Simulation summary

With r²SCAN, we obtain for Hf3TaC4 (space group No. 65) a formation enthalpy of -1.08 eV/atom.
With GGA-PBEsol, we obtain for In5AlAs6 (space group No. 115) a minimum optical phonon frequency ω_min at the Γ point (imaginary modes negative) of 38.87 1/cm, a mean phonon thermal conductivity κ_ph at a temperature of 300 K of 13.82 W/(m·K), an in-plane (⊥ c) lattice thermal conductivity at room temperature of 15.40 W/(m·K) and an isotopically pure lattice thermal conductivity κ_pure at room temperature, averaged over x, y and z of 13.84 W/(m·K).